DFT results

With r2SCAN, we obtain for interstitial Au in melt-quenched amorphous O66.67Hf16.67Si16.67 (site average, EF = Ev, relative to fcc Au metal) (remark: the same calculation in HSE06 failed its lab check; a learned potential made the glass) a defect formation energy E_f in the +2 charge state of -0.39 eV, a defect formation energy E_f in the +1 charge state of -0.17 eV, a defect formation energy E_f in the 0 charge state of 2.56 eV and a defect formation energy E_f in the -1 charge state of 4.64 eV.

Calculations on interstitial H in melt-quenched amorphous O75W25 (site-averaged, EF − E_VBM = 0, H2 molecules as the reservoir) with HSE06 (remark: this method failed its lab check; a learned potential made the glass) yield a defect formation energy E_f in the +1 charge state of -3.90 eV.

With r2SCAN, we obtain for Ca on Hf's site in amorphous HfO2 (mean over sites, Fermi level at the valence band's top, against fcc Ca and hcp Hf) (remark: the same calculation in HSE06 failed its lab check; a learned potential made the glass) a defect formation energy E_f in the 0 charge state of 5.40 eV, a defect formation energy E_f in the -1 charge state of 6.65 eV and a defect formation energy E_f in the -2 charge state of 7.07 eV.

With r2SCAN, we obtain for interstitial Ni in amorphous Ta2O5 (mean over sites, Fermi level at the valence band's top, against fcc Ni) (remark: the same calculation in HSE06 failed its lab check; a learned potential made the glass) a defect formation energy E_f in the +4 charge state of -4.55 eV.

Calculations on C on O's site in amorphous GeO2 (mean over sites, Fermi level at the valence band's top, against graphite and O2 molecules) with r2SCAN (remark: the same calculation in HSE06 failed its lab check; a learned potential made the glass) yield a defect formation energy E_f in the +2 charge state of 1.72 eV.

With r2SCAN, we obtain for interstitial Ag in melt-quenched amorphous O63.64Zr18.18Al18.18 (site average, EF = Ev, relative to fcc Ag metal) (remark: the same calculation in HSE06 failed its lab check; a learned potential made the glass) a defect formation energy E_f in the +3 charge state of 0.06 eV, a defect formation energy E_f in the +2 charge state of -0.05 eV, a defect formation energy E_f in the +1 charge state of 0.09 eV, a defect formation energy E_f in the 0 charge state of 3.47 eV and a defect formation energy E_f in the -1 charge state of 6.57 eV.

With r2SCAN, we obtain for O-site Se in melt-quenched amorphous O45.45Hf18.18Si18.18N18.18 (averaged over sites, EF = E_VBM, μ referenced to trigonal Se and molecular O2) (remark: the same calculation in HSE06 failed its lab check in oxides; a learned potential made the glass) a defect formation energy E_f in the +2 charge state of 3.52 eV, a defect formation energy E_f in the +1 charge state of 4.31 eV, a defect formation energy E_f in the 0 charge state of 4.71 eV and a defect formation energy E_f in the -1 charge state of 7.87 eV.